[r2SCAN] InGaZnO4 (amorphous, low density, 5.53 g/cm³), O atom (of a hydroxyl; neighbours In at 2.19 Å (which has 6 O), In at 2.20 Å (6 O), Zn at 2.27 Å (4 O); H at 0.981 Å; 0.98 Å from the defect) at interstitial H (charge +1; as a hydroxyl; nearest metals In at 2.6 Å, In at 2.6 Å, Zn at 2.8 Å, Ga at 3.0 Å and Ga at 3.0 Å) (remark: not checked against measurements; a learned potential made the glass; without the cell's charged background, about 0.2 eV higher per unit of positive charge; with the core hole its sign may differ): O 1s binding energy shift in the initial-state approximation, relative to the O mean in the pristine film = 1.30 eV, initial-state O 1s core-level binding energy shift relative to the same atom in the defect-free structure = 1.81 eV
[r2SCAN] amorphous mixed oxide of indium, gallium and zinc in the atomic proportions 3:1:2, O atom (bonded to 1 In, 1 Ga and 1 Zn; 3.04 Å from the defect) at an O vacancy (charge +2; the missing O was bonded to 2 In and 1 Ga; nearest metals In at 2.3 Å, In at 2.4 Å, Ga at 2.6 Å, Zn at 3.4 Å and Ga at 3.5 Å) (remark: not checked against measurements; a learned potential made the glass; without the cell's charged background, about 0.2 eV higher per unit of positive charge; with the core hole its sign may differ): O 1s binding energy shift in the initial-state approximation, relative to the O mean in the pristine film = 0.41 eV, initial-state O 1s core-level binding energy shift relative to the same atom in the defect-free structure = 0.18 eV